## Ga2SrTe2Se2 in Cccm
r2SCAN+rVV10 results
single-crystal elastic constant C44: 9.1 GPa
single-crystal elastic constant C55: 22.3 GPa
single-crystal elastic constant C66: 20.6 GPa

## ordered ZrTe1.5Se0.5 in P-3m1
r2SCAN+rVV10 results
single-crystal elastic constant C11: 81.4 GPa
single-crystal elastic constant C12: 16.9 GPa
single-crystal elastic constant C13: 9.8 GPa
single-crystal elastic constant C33: 34.4 GPa
single-crystal elastic constant C44: 12.4 GPa
single-crystal elastic constant C14: -4.0 GPa

## Pt4RhV in Cmc21
r2SCAN meta-GGA results
single-crystal elastic constant C44: 131 GPa
single-crystal elastic constant C55: 155 GPa
single-crystal elastic constant C66: 147 GPa

## Ca2CuPdN2 in Pmmm
r2SCAN meta-GGA results
single-crystal elastic constant C11: 236 GPa
single-crystal elastic constant C12: 67.1 GPa
single-crystal elastic constant C13: 44.3 GPa
single-crystal elastic constant C22: 319 GPa
single-crystal elastic constant C23: 50.4 GPa
single-crystal elastic constant C33: 128 GPa

## gold oxychloride (AuOCl) in R-3
r2SCAN meta-GGA results
single-crystal elastic constant C15: -2.2 GPa

## Mn2YB6 in Immm
r2SCAN meta-GGA results
single-crystal elastic constant C11: 471 GPa
single-crystal elastic constant C12: 97.6 GPa
single-crystal elastic constant C13: 62.4 GPa
single-crystal elastic constant C22: 333 GPa
single-crystal elastic constant C23: 133 GPa
single-crystal elastic constant C33: 486 GPa

## AuRhBa6 in C2/m
r2SCAN+rVV10 results
single-crystal elastic constant C11: 29.0 GPa
single-crystal elastic constant C12: 5.7 GPa
single-crystal elastic constant C13: 10.4 GPa
single-crystal elastic constant C22: 17.2 GPa
single-crystal elastic constant C23: 5.4 GPa
single-crystal elastic constant C33: 26.4 GPa

## ScCoZn2 in Cmcm
r2SCAN meta-GGA results
single-crystal elastic constant C11: 112 GPa
single-crystal elastic constant C12: 65.0 GPa
single-crystal elastic constant C13: 113 GPa
single-crystal elastic constant C22: 131 GPa
single-crystal elastic constant C23: 74.9 GPa
single-crystal elastic constant C33: 130 GPa